{"compound": "initially adsorbate-free Mo(110) slab with F added at an areal density of 3.6 nm⁻²", "system": "recoil ejection of MoF from the surface, outward normal recoil on the MoF moiety as a whole, bridging ligands shared with neighbours included, surface coordination 10 Mo-Mo/2 F-Mo, Mo 1.43 Å down from the highest atom, 0.84 nm² surface cell, 0 K, 9.093 eV, one trajectory", "method": "r2SCAN molecular dynamics", "magnetisation integrated within the MoF group's atomic spheres at t = 147.11 fs [Bohr magnetons]": 3.92, "magnetisation integrated within the MoF group's atomic spheres at t = 194.71 fs [Bohr magnetons]": 3.98, "magnetisation integrated within the MoF group's atomic spheres at t = 260.09 fs [Bohr magnetons]": 4.03}